{"formula": "Ag substituting for Si at the (112)[1-10] symmetric tilt grain boundary in C11b MoSi2", "case": "substituting on the most compressed Si site, one solute atom per 0.82 nm²", "xc": "DFT (r2SCAN)", "remark": "not checked against measurements", "solute binding energy relative to a substitutional site in bulk MoSi₂, negative if bound [eV]": -0.04}